Calculated properties

According to DFT (PBEsol), Co [P63/mmc, #194] (pure shear stress on the (11-22) plane in the [11-2-3] direction) has a net magnetic moment of the 2-atom cell under a shear strain of 0% of 3.14 μB, a net magnetic moment of the 2-atom cell under a shear strain of 1.4% of 3.14 μB, a net magnetic moment of the 2-atom cell under a shear strain of 3.5% of 3.14 μB, a net magnetic moment of the 2-atom cell under a shear strain of 7% of 3.13 μB, a net magnetic moment of the 2-atom cell under a shear strain of 8.8% of 3.14 μB and a net magnetic moment of the 2-atom cell under a shear strain of 10.5% of 3.15 μB.
At the r2SCAN meta-GGA level, an ordered alloy with Cr on 1 of 16 Cu sites in Cu [Fm-3m, #225] (neutral Cu15Cr cell of space group Im-3m, uniaxial tension along [110], other stress components relaxed) shows a total magnetization per 16-atom cell under 0% tensile strain of 4.14 μB, a total magnetization per 16-atom cell under 1% tensile strain of 4.15 μB, a total magnetization per 16-atom cell under 2.5% tensile strain of 4.16 μB, a total magnetization per 16-atom cell under 5% tensile strain of 4.17 μB, a total magnetization per 16-atom cell under 6.2% tensile strain of 4.18 μB and a total magnetization per 16-atom cell under 7.5% tensile strain of 4.18 μB.